Relaxed structures from a DFT study of interstitial H at the Sb core of the 30° Shockley partial in GaSb (F-43m)

They can include metastable forms and reference structures, such as a clean host or a free molecule. Learned potentials proposed many of the starting structures, and made any amorphous part.

The defect in the dipole's cell (Ga288HSb288, charge +3), relaxed in r2SCAN:
577
Lattice="23.1983 -21.2788 1.0439 21.9976 21.2788 -0.9209 0 0 17.3492" pbc="T T T"
Sb 13.52 10.182 -0.389
Ga 16.043 11.054 -0.253
Ga 31.081 11.082 -0.32
Sb 18.607 6.641 -0.201
Sb 26.134 6.624 -0.168
Ga 21.117 7.513 -0.167
Ga 28.628 7.508 -0.226
Sb 21.09 10.17 -0.182
Sb 28.6 10.163 -0.23
Ga 23.596 11.049 -0.177
Sb 16.07 13.721 -0.225
Ga 18.592 14.596 -0.152
Ga 26.102 14.596 -0.171
Ga 18.67 3.984 -0.126
Ga 26.205 3.97 -0.108
Sb 23.601 13.708 -0.138
Sb 18.66 17.256 -0.06
Sb 26.145 17.253 -0.086
Ga 21.181 18.153 -0.032
Ga 16.393 0.448 0.054
Ga 23.831 0.431 0.051
Sb 13.931 -0.448 0.171
Ga 14.011 -3.109 0.285
Ga 29.065 -3.104 0.266
Sb 31.693 -7.509 0.435
Sb 34.224 -3.881 0.432
Ga 11.597 -6.728 0.482
Ga 34.208 -6.57 0.537
Sb 11.579 -4.103 0.53
Sb 9.086 -7.56 0.637
Ga 6.639 -3.114 0.774
Ga 36.768 -3.042 0.922
Sb 6.756 -0.45 0.995
Ga 4.293 0.457 1.033
Sb 44.585 -0.458 1.191
Ga 42.112 0.449 1.254
Sb 4.585 3.109 1.309
Sb 36.934 -0.395 1.413
Ga 7.144 3.964 1.393
Sb 7.194 6.634 1.49
Ga 37.318 4.057 1.614
Sb 37.359 6.695 1.66
Ga 9.727 7.492 1.694
Sb 12.355 3.023 1.848
Sb 34.835 3.215 1.82
Ga 32.363 7.571 1.795
Sb 32.345 10.212 1.824
Ga 12.257 11.094 1.754
Sb 10.227 -0.624 1.886
Sb 14.811 6.633 1.862
Sb 29.89 6.636 1.934
Sb 17.312 10.178 1.929
Ga 27.343 11.04 1.946
Ga 14.852 3.968 1.953
Ga 29.949 3.978 2.001
Sb 22.376 6.625 2.01
Ga 17.326 7.515 1.953
Ga 24.877 7.503 2.002
Sb 24.846 10.158 1.989
Ga 19.827 11.054 1.983
Sb 19.843 13.715 2.021
Sb 27.339 13.693 1.983
Ga 22.354 14.598 2.039
Sb 32.52 -0.442 2.125
Sb 19.941 3.094 2.063
Sb 27.465 3.084 2.062
Ga 22.444 3.97 2.076
Sb 22.412 17.257 2.131
Ga 24.92 18.157 2.105
Sb 25.13 -0.458 2.208
Ga 20.082 0.443 2.232
Ga 27.622 0.429 2.165
Ga 22.768 -17.266 2.347
Sb 17.59 -0.44 2.269
Ga 12.575 0.388 2.311
Sb 20.263 -18.164 2.38
Sb 22.839 -14.61 2.434
Ga 25.351 -13.728 2.448
Ga 22.833 -6.641 2.44
Sb 22.77 -3.986 2.366
Ga 17.74 -3.094 2.387
Ga 25.273 -3.111 2.374
Ga 17.852 -13.702 2.491
Sb 17.857 -11.052 2.518
Sb 25.374 -11.068 2.477
Ga 20.356 -10.171 2.473
Ga 27.89 -10.195 2.526
Sb 20.33 -7.518 2.453
Sb 27.88 -7.533 2.495
Ga 15.309 -6.639 2.526
Sb 15.254 -3.985 2.466
Sb 30.352 -3.986 2.475
Ga 32.859 -3.062 2.533
Ga 12.846 -10.191 2.645
Ga 30.395 -6.649 2.578
Sb 32.946 -11.103 2.687
Sb 12.823 -7.545 2.666
Sb 35.477 -7.502 2.738
Ga 10.314 -3.106 2.678
Ga 34.805 0.701 2.663
Ga 7.83 -6.699 2.825
Sb 7.858 -4.06 2.901
Ga 38.007 -6.655 2.976
Sb 38.063 -3.99 3.066
Ga 40.61 -3.127 3.159
Sb 3.075 -0.452 3.205
Ga 8.201 0.418 3.169
Ga 0.595 0.454 3.281
Sb 40.883 -0.472 3.405
Ga 38.414 0.391 3.514
Sb 8.427 3.067 3.573
Sb 38.54 3.083 3.73
Ga 36.112 7.572 3.838
Ga 10.989 3.888 3.927
Sb 11 6.579 3.899
Sb 13.52 10.183 3.95
Ga 33.628 4.168 3.978
Sb 33.594 6.778 3.977
Ga 13.516 7.502 4.005
Ga 31.095 11.061 4.017
Sb 18.599 6.631 4.136
Ga 28.636 7.515 4.108
Sb 28.602 10.168 4.106
Ga 16.04 11.062 4.086
Sb 16.061 13.731 4.116
Sb 16.15 3.088 4.158
Sb 31.211 3.088 4.153
Ga 18.661 3.973 4.214
Ga 26.206 3.966 4.227
Sb 26.143 6.622 4.167
Ga 21.109 7.507 4.171
Sb 21.087 10.166 4.153
Ga 23.594 11.047 4.16
Sb 23.604 13.706 4.198
Ga 18.583 14.598 4.191
Ga 26.106 14.595 4.166
Ga 31.276 0.403 4.305
Sb 23.714 3.085 4.252
Sb 18.642 17.259 4.291
Sb 26.156 17.254 4.253
Ga 21.161 18.154 4.31
Sb 28.808 -0.462 4.384
Sb 21.385 -0.448 4.386
Ga 16.288 0.44 4.424
Ga 23.874 0.432 4.368
Sb 24.007 -18.161 4.511
Ga 26.533 -17.268 4.525
Sb 19.013 -3.984 4.55
Ga 21.506 -3.101 4.524
Sb 13.791 -0.469 4.535
Ga 19.021 -17.269 4.563
Sb 19.088 -14.612 4.644
Sb 26.605 -14.609 4.619
Ga 21.589 -13.722 4.608
Sb 21.604 -11.065 4.639
Ga 24.112 -10.185 4.641
Sb 24.092 -7.528 4.617
Ga 26.603 -6.657 4.649
Ga 19.075 -6.637 4.62
Sb 26.544 -4 4.564
Ga 14.002 -3.115 4.645
Ga 29.051 -3.109 4.608
Ga 29.131 -13.735 4.688
Sb 29.162 -11.067 4.708
Ga 16.607 -10.172 4.693
Sb 16.58 -7.523 4.678
Sb 14.118 -11.071 4.783
Ga 31.686 -10.186 4.83
Sb 31.699 -7.506 4.77
Ga 11.555 -6.642 4.84
Sb 34.244 -3.883 4.766
Ga 34.217 -6.571 4.87
Sb 11.518 -3.982 4.862
Sb 9.08 -7.571 4.976
Ga 6.664 -3.143 5.104
Ga 36.811 -3.083 5.239
Ga 34.887 0.697 5.176
Sb 6.861 -0.475 5.278
Ga 4.382 0.456 5.365
Sb 44.517 -0.456 5.55
Ga 42.036 0.45 5.634
Sb 4.596 3.115 5.644
Sb 37.173 -0.463 5.696
Ga 7.142 3.99 5.717
Sb 7.193 6.652 5.823
Ga 37.341 4.062 5.903
Sb 37.368 6.698 5.985
Ga 9.727 7.499 6.029
Sb 34.873 3.197 6.074
Ga 12.257 11.097 6.092
Sb 12.318 3.024 6.187
Sb 14.8 6.619 6.203
Ga 32.356 7.575 6.178
Sb 32.344 10.212 6.182
Ga 14.842 3.949 6.292
Ga 29.942 3.98 6.301
Sb 22.379 6.625 6.344
Sb 29.884 6.636 6.273
Ga 17.319 7.506 6.29
Ga 24.88 7.501 6.334
Sb 17.308 10.17 6.263
Sb 24.844 10.155 6.325
Ga 19.824 11.045 6.319
Ga 27.342 11.033 6.285
Sb 27.33 13.684 6.325
Sb 32.741 -0.385 6.407
Sb 19.95 3.093 6.397
Sb 27.459 3.083 6.401
Ga 22.45 3.97 6.411
Sb 19.844 13.706 6.354
Ga 22.353 14.593 6.372
Ga 24.913 18.156 6.435
Ga 20.127 0.443 6.536
Ga 27.577 0.427 6.544
Sb 22.409 17.252 6.46
Sb 17.648 -0.451 6.551
Sb 25.099 -0.462 6.566
Sb 20.249 -18.163 6.722
Ga 22.759 -17.264 6.687
Sb 22.767 -3.989 6.705
Ga 17.759 -3.104 6.714
Ga 25.27 -3.114 6.713
Sb 22.833 -14.607 6.773
Ga 17.859 -13.7 6.821
Ga 25.347 -13.721 6.785
Sb 25.375 -11.062 6.814
Ga 20.358 -10.172 6.81
Sb 20.33 -7.52 6.791
Sb 27.89 -7.522 6.832
Ga 22.832 -6.643 6.779
Sb 15.28 -4.01 6.791
Sb 30.376 -3.962 6.806
Ga 12.566 0.413 6.752
Sb 17.859 -11.052 6.854
Ga 27.893 -10.186 6.866
Sb 12.845 -7.586 6.949
Ga 15.325 -6.662 6.854
Ga 30.408 -6.631 6.912
Ga 32.889 -3.023 6.854
Sb 32.946 -11.098 7.025
Ga 12.855 -10.224 6.957
Sb 35.472 -7.499 7.08
Ga 10.315 -3.254 7.133
Ga 7.823 -6.721 7.166
Ga 38 -6.651 7.327
Sb 7.823 -4.082 7.264
Sb 38.043 -3.984 7.433
Ga 40.584 -3.113 7.509
Sb 3.08 -0.452 7.5
Ga 7.93 0.474 7.531
Ga 0.612 0.459 7.578
Sb 10.291 -0.667 7.764
Sb 40.762 -0.448 7.793
Ga 38.272 0.483 7.945
Sb 8.395 3.088 7.908
Sb 38.506 3.146 8.079
Sb 10.988 6.58 8.238
Ga 36.115 7.553 8.173
Ga 10.981 3.891 8.278
Ga 33.641 4.007 8.293
Sb 33.628 6.663 8.304
Ga 13.511 7.5 8.343
Sb 13.518 10.18 8.285
Ga 28.627 7.502 8.448
Sb 28.597 10.155 8.445
Ga 16.041 11.052 8.421
Ga 31.079 11.065 8.357
Sb 16.068 13.719 8.449
Sb 16.173 3.09 8.491
Sb 31.176 3.114 8.481
Ga 18.675 3.984 8.546
Sb 18.607 6.639 8.472
Sb 26.134 6.621 8.506
Ga 21.117 7.511 8.507
Sb 21.088 10.168 8.492
Ga 23.594 11.046 8.498
Sb 23.595 13.703 8.537
Ga 18.589 14.595 8.522
Ga 26.095 14.588 8.505
Ga 31.4 0.468 8.553
Sb 23.714 3.083 8.591
Ga 26.206 3.968 8.565
Sb 26.123 17.245 8.592
Sb 18.653 17.255 8.614
Ga 21.172 18.154 8.642
Sb 21.359 -0.451 8.732
Sb 28.908 -0.453 8.685
Ga 23.844 0.43 8.719
Ga 16.461 0.451 8.723
Sb 24.009 -18.158 8.843
Sb 14.016 -0.482 8.813
Ga 19.014 -17.263 8.907
Ga 26.532 -17.264 8.857
Ga 21.585 -13.72 8.948
Sb 19.013 -3.989 8.89
Sb 26.554 -3.991 8.9
Ga 21.505 -3.103 8.863
Ga 29.065 -3.105 8.94
Sb 19.081 -14.606 8.984
Sb 26.604 -14.606 8.953
Ga 29.131 -13.736 9.029
Sb 21.606 -11.062 8.977
Sb 29.161 -11.068 9.048
Ga 16.602 -10.186 9.032
Ga 24.114 -10.182 8.979
Sb 16.578 -7.535 9.019
Sb 24.098 -7.524 8.955
Ga 26.61 -6.65 8.985
Ga 19.072 -6.643 8.959
Ga 14.041 -3.146 8.969
Sb 14.109 -11.081 9.12
Sb 31.693 -7.505 9.11
Sb 34.224 -3.879 9.107
Ga 31.684 -10.186 9.168
Ga 11.614 -6.826 9.16
Ga 34.208 -6.568 9.211
Sb 11.629 -4.212 9.178
Sb 9.083 -7.581 9.314
Ga 6.612 -3.129 9.447
Ga 36.769 -3.04 9.596
Sb 6.644 -0.454 9.632
Ga 4.207 0.481 9.731
Sb 44.569 -0.458 9.86
Ga 42.1 0.451 9.925
Sb 4.571 3.121 9.989
Sb 36.935 -0.393 10.086
Ga 7.133 3.979 10.075
Sb 7.186 6.644 10.169
Ga 37.318 4.057 10.29
Sb 37.359 6.695 10.336
Ga 9.722 7.496 10.373
Ga 12.256 11.095 10.428
Sb 12.367 3.045 10.505
Sb 34.834 3.215 10.495
Sb 14.815 6.636 10.535
Ga 32.362 7.561 10.47
Sb 32.347 10.199 10.499
Ga 14.874 3.974 10.623
Sb 29.889 6.63 10.609
Ga 17.331 7.518 10.627
Sb 17.312 10.179 10.603
Ga 27.344 11.037 10.62
Sb 10.362 -0.678 10.707
Sb 19.951 3.095 10.735
Sb 27.464 3.082 10.737
Ga 22.45 3.972 10.748
Ga 29.949 3.974 10.676
Sb 22.379 6.627 10.684
Ga 24.88 7.504 10.676
Sb 24.846 10.158 10.663
Ga 19.827 11.053 10.657
Sb 19.839 13.713 10.695
Sb 27.338 13.689 10.656
Ga 22.349 14.595 10.714
Sb 32.519 -0.441 10.801
Ga 27.621 0.427 10.841
Sb 22.398 17.253 10.806
Ga 24.902 18.152 10.782
Sb 25.13 -0.458 10.885
Sb 17.651 -0.449 10.928
Ga 12.739 0.434 10.929
Ga 20.126 0.446 10.899
Ga 22.762 -17.262 11.022
Sb 22.772 -3.986 11.043
Ga 25.275 -3.111 11.05
Sb 20.258 -18.163 11.055
Sb 22.835 -14.607 11.109
Ga 25.347 -13.724 11.123
Ga 20.357 -10.173 11.149
Sb 20.332 -7.52 11.129
Ga 22.834 -6.642 11.116
Sb 15.288 -4.012 11.139
Ga 17.767 -3.104 11.057
Ga 17.853 -13.704 11.167
Sb 17.857 -11.055 11.195
Sb 25.371 -11.065 11.153
Ga 27.888 -10.193 11.206
Sb 27.879 -7.531 11.172
Ga 15.328 -6.665 11.197
Sb 30.351 -3.985 11.151
Ga 32.859 -3.061 11.208
Ga 12.862 -10.245 11.315
Sb 12.858 -7.611 11.332
Ga 30.393 -6.647 11.255
Ga 10.349 -3.274 11.291
Ga 34.806 0.702 11.338
Sb 32.944 -11.1 11.363
Sb 35.476 -7.501 11.413
Ga 7.831 -6.707 11.499
Sb 7.845 -4.064 11.568
Ga 38.007 -6.655 11.651
Sb 38.062 -3.99 11.741
Ga 8.082 0.432 11.712
Ga 40.608 -3.126 11.834
Sb 3.016 -0.458 11.888
Ga 0.551 0.459 11.959
Sb 40.881 -0.471 12.081
Ga 38.412 0.392 12.191
Sb 8.445 3.053 12.228
Sb 38.537 3.085 12.407
Ga 36.114 7.566 12.521
Ga 11.014 3.88 12.606
Sb 11.001 6.574 12.57
Sb 13.519 10.183 12.623
Ga 33.628 4.166 12.654
Sb 33.595 6.776 12.655
Ga 13.519 7.502 12.679
Ga 31.094 11.055 12.689
Sb 16.167 3.095 12.831
Sb 31.21 3.088 12.829
Sb 18.606 6.637 12.81
Sb 26.143 6.622 12.842
Ga 21.115 7.511 12.845
Ga 28.636 7.513 12.783
Sb 21.09 10.169 12.828
Sb 28.602 10.164 12.78
Ga 23.596 11.049 12.835
Ga 16.04 11.062 12.76
Sb 16.06 13.731 12.791
Ga 26.106 14.593 12.839
Sb 23.715 3.085 12.928
Ga 18.674 3.98 12.885
Ga 26.206 3.966 12.902
Sb 23.604 13.707 12.871
Ga 18.583 14.598 12.867
Sb 26.156 17.251 12.92
Ga 23.877 0.433 13.048
Ga 31.275 0.402 12.982
Sb 18.639 17.259 12.967
Ga 21.158 18.154 12.988
Sb 28.805 -0.462 13.062
Sb 21.389 -0.447 13.072
Ga 16.364 0.447 13.064
Sb 23.997 -18.159 13.187
Ga 19.018 -17.268 13.24
Ga 26.523 -17.261 13.206
Sb 19.019 -3.985 13.232
Sb 26.543 -3.999 13.242
Ga 21.511 -3.1 13.202
Sb 13.892 -0.474 13.153
Sb 19.086 -14.611 13.322
Sb 26.6 -14.604 13.296
Ga 21.587 -13.721 13.285
Sb 21.602 -11.063 13.317
Ga 24.11 -10.184 13.318
Sb 24.091 -7.527 13.295
Ga 26.602 -6.656 13.326
Ga 19.078 -6.638 13.299
Ga 14.025 -3.132 13.299
Ga 29.05 -3.108 13.285
Ga 29.129 -13.738 13.373
Sb 29.161 -11.069 13.387
Ga 16.609 -10.175 13.373
Sb 16.585 -7.526 13.363
Sb 31.698 -7.506 13.446
Sb 34.244 -3.883 13.441
Sb 14.122 -11.078 13.473
Ga 31.685 -10.187 13.507
Ga 11.582 -6.712 13.483
Ga 34.216 -6.571 13.546
Sb 11.565 -4.069 13.488
Sb 9.084 -7.577 13.647
H 10.022 -0.653 13.745
Ga 6.657 -3.125 13.773
Ga 36.811 -3.083 13.915
Sb 6.819 -0.456 13.908
Ga 34.888 0.697 13.853
Ga 4.345 0.46 14.015
Sb 44.507 -0.457 14.237
Ga 42.028 0.45 14.316
Sb 4.595 3.111 14.315
Sb 37.174 -0.464 14.373
Ga 7.157 3.951 14.4
Sb 7.199 6.625 14.496
Ga 37.341 4.063 14.583
Sb 37.367 6.7 14.67
Ga 9.729 7.488 14.706
Sb 34.873 3.197 14.751
Ga 12.256 11.094 14.767
Sb 12.358 3.048 14.858
Sb 14.813 6.637 14.875
Sb 29.884 6.639 14.949
Ga 32.356 7.578 14.854
Sb 17.314 10.178 14.937
Sb 32.345 10.216 14.858
Ga 14.868 3.975 14.966
Ga 29.941 3.981 14.977
Sb 22.379 6.626 15.02
Ga 17.33 7.517 14.964
Ga 24.88 7.503 15.009
Sb 24.846 10.157 15
Ga 27.343 11.035 14.958
Ga 19.83 11.051 14.994
Sb 19.847 13.71 15.029
Sb 27.334 13.686 14.997
Ga 22.357 14.596 15.047
Sb 32.741 -0.385 15.083
Sb 19.949 3.096 15.074
Sb 27.459 3.084 15.077
Ga 22.449 3.971 15.087
Sb 22.417 17.254 15.135
Ga 24.924 18.155 15.107
Sb 25.096 -0.46 15.249
Sb 17.634 -0.444 15.242
Ga 20.116 0.445 15.219
Ga 27.574 0.429 15.223
Ga 12.698 0.443 15.334
Sb 20.247 -18.164 15.399
Ga 22.756 -17.264 15.366
Sb 22.832 -14.607 15.45
Sb 22.765 -3.987 15.386
Ga 17.754 -3.097 15.39
Ga 25.268 -3.112 15.391
Ga 17.858 -13.698 15.5
Ga 25.345 -13.721 15.464
Sb 25.374 -11.061 15.49
Sb 17.858 -11.049 15.536
Ga 20.356 -10.17 15.489
Ga 27.893 -10.187 15.544
Sb 20.328 -7.517 15.473
Sb 27.89 -7.522 15.508
Ga 15.32 -6.651 15.531
Ga 22.83 -6.641 15.458
Sb 15.273 -3.997 15.474
Sb 30.376 -3.962 15.482
Ga 32.889 -3.024 15.529
Sb 10.308 -0.67 15.456
Ga 12.853 -10.21 15.643
Sb 12.839 -7.569 15.642
Ga 30.408 -6.631 15.588
Sb 32.947 -11.106 15.698
Ga 10.339 -3.292 15.722
Sb 35.472 -7.502 15.755
Ga 7.825 -6.711 15.835
Sb 7.831 -4.071 15.923
Ga 38 -6.653 16.002
Sb 38.043 -3.986 16.109
Ga 40.585 -3.115 16.186
Sb 3.096 -0.455 16.175
Ga 8.011 0.436 16.184
Ga 0.624 0.456 16.257
Sb 40.762 -0.45 16.476
Ga 38.273 0.481 16.624
Sb 8.433 3.06 16.588
Sb 38.508 3.143 16.756
Sb 10.997 6.572 16.91
Ga 36.112 7.568 16.855
Ga 11.008 3.878 16.965
Ga 33.641 4.011 16.968
Sb 33.627 6.669 16.98
Ga 13.514 7.502 17.018
Ga 31.401 0.469 17.227
Sb 16.166 3.095 17.171
Sb 31.177 3.116 17.156
Sb 23.711 3.084 17.268
Sb 28.909 -0.452 17.36
Sb 21.341 -0.447 17.419
Sb 24.014 -18.161 17.517
Ga 26.539 -17.268 17.534
Ga 21.495 -3.1 17.541
Ga 19.015 -17.264 17.584
Sb 26.609 -14.61 17.627
Ga 21.585 -13.72 17.625
Sb 24.098 -7.524 17.63
Ga 19.063 -6.635 17.638
Sb 18.999 -3.98 17.572
Sb 26.554 -3.99 17.575
Sb 19.082 -14.607 17.661
Ga 29.139 -13.748 17.7
Sb 21.606 -11.063 17.653
Sb 29.164 -11.076 17.72
Ga 16.596 -10.174 17.711
Ga 24.114 -10.182 17.655
Sb 16.566 -7.521 17.702
Ga 26.61 -6.649 17.66
Sb 14.101 -11.062 17.809
Ga 31.685 -10.19 17.841
